DFT results

Q: What does ADP (force field) give for ZrNb3 (space group Cmmm) (remark: doubtful: it relaxed to a cell whose proportions differ from the given one's by over 8%)?
A: The volume per atom is 18.9 Å³ per atom.

Task: estimate the PBEsol result for VPd3Ni2Si2Ge (space group Pm).
Answer: mean Si–neighbor distance (9 nearest neighbors) 2.439 Å and mean Ge–neighbor distance (9 nearest neighbors) 2.597 Å

Q: What does rSCAN give for ordered Hf0.5Zr0.5NbN2 (space group Pmm2) (remark: doubtful: it includes the strain energy of another functional's geometry)?
A: The ΔH_mix relative to ZrNbN2 (P3m1) and HfNbN2 (P3m1) is 0.380 meV per atom.

Task: estimate the r2SCAN result for the ordered Ga0.75In0.25N (010) surface (space group Cm) (5.0 Å thick film) (remark: doubtful: it includes the strain energy of another functional's geometry).
Answer: E_surf 1.75 J/m²

Task: estimate the PBE+D3(BJ) result for a neutral O vacancy (next to 4 Zn) in MgZn2O3 (space group P3m1) (under +0.75% of biaxial strain in the (0001) plane ({111} on the underlying cubic axes), 24-atom cell, from the pure elements) (remark: doubtful: it includes the strain energy of another functional's geometry).
Answer: formation enthalpy 4.30 eV

Q: What does PBE give for a neutral selenium vacancy defect (Vac_Se) in MgGeSSe (space group R3m) (28 atoms per supercell)?
A: The mean radial displacement of the defect's first coordination shell (positive outward) is -0.089 Å and the maximum change in position of a host atom is 0.455 Å.

Q: What does r2SCAN give for Ga3P2As (space group Imm2) (remark: doubtful: it includes the strain energy of another functional's geometry)?
A: The E_f is -0.49 eV/atom.

Q: What does r²SCAN+rVV10 give for substitutional bismuth on the selenium site (Bi_Se) (site 1 of 3) in ordered PbSn2S1.5Se1.5 (space group Pm) (1-in-6 replacement)?
A: The substitution energy E_sub is 1.83 eV.

Q: What does PBE give for a neutral Ag-on-Se antisite in AgSe (space group F-43m) (32-atom cell, Se-rich)?
A: The formation enthalpy is 0.40 eV.

Task: estimate the PBEsol result for the (110) surface of ScCoTe (space group F-43m) (8.4 Å film).
Answer: average nearest-neighbor distance ⟨dNN⟩ 2.474 Å, geometric slab thickness excluding atomic radii 6.586 Å and shortest nearest-neighbor distance 2.346 Å

Task: estimate the PET-MAD-S 1.6 (machine-learned potential) result for a neutral native zirconium interstitial (Zr_i) in ordered Zr0.5Ti0.5Si (space group Pmn21) (32 atoms per supercell, pure elements as reference).
Answer: formation enthalpy 4.24 eV

Q: What does MS2 give for a two-dimensional (2D) nanosheet of 3R-niobium diselenide (space group R3m) (thickness 1 layer)?
A: The calculated band-gap energy is 0.00 eV.
As measured, bulk NbSe2 (P63/mmc) has a band gap of 0 eV (a metal, no gap).

Q: What does PBE+D3(BJ) give for a two-dimensional (2D) nanosheet of TiSnS4 (space group P2/m) (thickness 1 layer)?
A: The average nearest-neighbor distance ⟨dNN⟩ is 2.472 Å, the vertical distance between the top and bottom atoms is 2.923 Å, the cell parameter a is 3.514 Å and the lattice constant b is 6.223 Å.

Q: What does HSE06 give for a sheet of ZrTiPt2Se4Te4 (remark: doubtful)?
A: The IP is 5.16 eV.

Task: estimate the PBEsol result for a neutral oxygen vacancy defect (Vac_O) (site 2 of 6) in Pb3ZrTi2O9 (space group P4mm) (30 atoms per supercell).
Answer: mean radial displacement of the defect's first coordination shell (positive outward) 0.248 Å and maximum change in position of a host atom 0.248 Å

Task: estimate the r2SCAN result for a sheet of ScAgP2S6 (space group P-31c) (2 layers).
Answer: EA 4.11 eV

Task: estimate the LDA result for the ordered Si0.5Ge0.25Sn0.25 (11-20) surface (space group P3m1) (H-terminated 6.1 Å slab).
Answer: IP 5.17 eV

Q: What does PBEsol give for ordered Zn0.5Cd0.5O (space group P-4m2)?
A: The density ρ is 6.268 g/cm^3, the average nearest-neighbor distance ⟨dNN⟩ is 2.036 Å, the mean Zn–neighbor distance (4 nearest neighbors) is 1.985 Å and the mean Cd–neighbor distance (4 nearest neighbors) is 2.189 Å.

Q: What does PBE give for substitutional tantalum on the iridium site (Ta_Ir) (site 1 of 2) in RuIr3O8 (space group Cmmm) (1-in-6 replacement)?
A: The substitution energy E_sub is -5.91 eV.

Q: What does PBE give for C49 titanium disilicide (space group Cmcm) (remark: doubtful: it includes the strain energy of another functional's geometry)?
A: The E_f is -0.58 eV/atom.
Experiment gives TiSi2 (orthorhombic, Fddd) a formation enthalpy of -42.9 kcal/mol.

Q: What does PBEsol give for YIn3As2Br6 (space group Fmmm)?
A: The E_f is -0.71 eV/atom.

Task: estimate the LAK result for substitutional vanadium on the titanium site in TiNb3Mo2C3 (space group P3m1) (1-in-4 replacement).
Answer: electronic DOS in a window of about ±0.4 eV centered on the Fermi energy 0.457 states/eV per atom

Task: estimate the PBEsol result for ordered Ba0.5Sr0.5CdAs2O7 (space group P1).
Answer: volume per atom 14.2 Å³ per atom

Q: What does PBEsol give for the (11-20) surface of Zn4SSe2Te (space group P3m1) (10.2 Å film)?
A: The calculated band-gap energy is 1.57 eV.